Computed values

When SnC (P3m1) (+2.4% biaxial strain in the (0001) plane, other dimensions held) is calculated with r2SCAN, the mean distance to the nearest neighbour is 2.205 Å, the shortest distance from Sn to its first shell of neighbours is 2.203 Å and the longest distance from Sn to its first shell of neighbours is 2.227 Å.
When ScHfZr3 (Cm) (+2.4% biaxial strain in the (001) plane, other dimensions held) is calculated with r2SCAN, the mean distance to the nearest neighbour is 3.190 Å, the shortest distance from Hf to its first shell of neighbours is 3.216 Å and the longest distance from Hf to its first shell of neighbours is 3.299 Å.
We ran r2SCAN on the gold gallium selenide AuGaSe2 (P-4m2) (in the AgGaSe2 lattice) and found that its mean distance to the nearest neighbour is 2.497 Å and its mean distance from the Au site to its 4 nearest neighbours is 2.619 Å.
We ran r2SCAN on SrTiSi2O7 (Cmcm) (under uniaxial strain of +1.5% in the [001] direction, other dimensions fixed) and found that its mean distance to the nearest neighbour is 1.718 Å, its shortest distance from O to its first shell of neighbours is 1.590 Å and its longest distance from O to its first shell of neighbours is 1.664 Å.
When BiRhI6 (C2) (-2.25% uniaxial strain along [100], other dimensions held) is calculated with r²SCAN+D3(BJ), the mean distance to the nearest neighbour is 2.740 Å, the shortest distance from I to its first shell of neighbours is 2.688 Å and the longest distance from I to its first shell of neighbours is 3.043 Å.
We ran r2SCAN on intermetallic CoZn3 (I4/mmm) (in the CoPt3 lattice) and found that its mean distance to the nearest neighbour is 2.731 Å and its mean distance from the Zn site to its 12 nearest neighbours is 2.734 Å.
We ran r2SCAN on Lu2O2Se (P-3m1) (in the Y2O2Se lattice) and found that its mean distance to the nearest neighbour is 2.390 Å and its mean distance from the Lu site to its 4 nearest neighbours is 2.271 Å.
When WSiO4 (I4_1md) (in the RuWO4 lattice) is calculated with r2SCAN, the mean distance to the nearest neighbour is 1.813 Å and the mean distance from the Si site to its 6 nearest neighbours is 1.906 Å.
When the magnesium cadmium telluride MgCd4Te5 (R3m) (under uniaxial strain of +2.25% in the [1-100] direction, other dimensions fixed) is calculated with HSE06, the mean distance to the nearest neighbour is 2.846 Å, the shortest distance from Te to its first shell of neighbours is 2.815 Å and the longest distance from Te to its first shell of neighbours is 2.872 Å.
When Cu2HgSiS4 (I-42m) (in the Cu2HgGeS4 lattice) is calculated with r2SCAN, the mean distance to the nearest neighbour is 2.261 Å and the mean distance from the Si site to its 4 nearest neighbours is 2.165 Å.
We ran r2SCAN on the gold copper fluoride AuCuF6 (R-3) (sheared by +1.5% between the [0001] and [11-20] axes) and found that its mean distance to the nearest neighbour is 1.950 Å, its shortest distance from Cu to its first shell of neighbours is 1.939 Å and its longest distance from Cu to its first shell of neighbours is 1.947 Å.
When Al3BN4 (P-43m) (+1% (110) biaxial strain, out-of-plane dimension fixed) is calculated with r2SCAN, the mean distance to the nearest neighbour is 1.749 Å, the shortest distance from B to its first shell of neighbours is 1.663 Å and the longest distance from B to its first shell of neighbours is 1.678 Å.
We ran r2SCAN on the platinum zinc nitride Pt6Zn2N (P4/mmm) (in the Ni6Zn2N lattice) and found that its mean distance to the nearest neighbour is 2.138 Å and its mean distance from the Pt site to its first shell of neighbours is 2.393 Å.
We ran HSE06 on the zinc oxide ZnO (-3% (10-10) biaxial strain, out-of-plane dimension fixed) and found that its mean distance to the nearest neighbour is 1.937 Å, its shortest distance from Zn to its first shell of neighbours is 1.937 Å and its longest distance from Zn to its first shell of neighbours is 1.950 Å.
When Ta2WN3 (P-62c) (on the lattice of Ta2NbN3) is calculated with r2SCAN, the mean distance to the nearest neighbour is 2.078 Å and the mean distance from the W site to its 6 nearest neighbours is 2.170 Å.
When InAlPAs (Pmm2) (-3.6% (010) biaxial strain, out-of-plane dimension fixed) is calculated with r2SCAN, the mean distance to the nearest neighbour is 2.394 Å, the shortest distance from In to its first shell of neighbours is 2.499 Å and the longest distance from In to its first shell of neighbours is 2.546 Å.
When intermetallic W2Ru3Al (P4/mmm) (in the Ti2Ru3Al lattice) is calculated with r2SCAN, the mean distance to the nearest neighbour is 2.616 Å and the mean distance from the W site to its 14 nearest neighbours is 2.828 Å.
When Ti6Al2C (P-62m) (on the lattice of Ti6Ga2C) is calculated with r2SCAN, the mean distance to the nearest neighbour is 2.488 Å and the mean distance from the Al site to its 9 nearest neighbours is 2.691 Å.
We ran r2SCAN on tetragonal SiS2 (I-42d) (+1.6% (110) biaxial strain, out-of-plane dimension fixed) and found that its mean distance to the nearest neighbour is 2.141 Å, its shortest distance from S to its first shell of neighbours is 2.141 Å and its longest distance from S to its first shell of neighbours is 2.142 Å.
We ran r2SCAN on the magnesium cadmium selenide Mg2Cd3Se5 (R-3m) (in the Mg2Cd3S5 lattice) and found that its mean distance to the nearest neighbour is 2.670 Å and its mean distance from the Se site to its 6 nearest neighbours is 2.681 Å.
When Mn4SSeTe2 (R3m) (in the Zn4SSeTe2 lattice) is calculated with PBEsol, the mean distance to the nearest neighbour is 2.465 Å and the mean distance from the Mn site to its 4 nearest neighbours is 2.521 Å.
When Ag2HgSiSe3Te (Cm) (+1.5% biaxial strain in the (001) plane, other dimensions held) is calculated with r2SCAN, the mean distance to the nearest neighbour is 2.480 Å, the shortest distance from Se to its first shell of neighbours is 2.302 Å and the longest distance from Se to its first shell of neighbours is 2.820 Å.
We ran r2SCAN on Mg2Cd2SSe3 (P3m1) (+2% (11-20) biaxial strain, out-of-plane dimension fixed) and found that its mean distance to the nearest neighbour is 2.589 Å, its shortest distance from Cd to its first shell of neighbours is 2.600 Å and its longest distance from Cd to its first shell of neighbours is 2.697 Å.
We ran r2SCAN on intermetallic Ir7Cd (Fm-3m) (in the Ir7In lattice) and found that its mean distance to the nearest neighbour is 2.752 Å and its mean distance from the Cd site to its 12 nearest neighbours is 2.752 Å.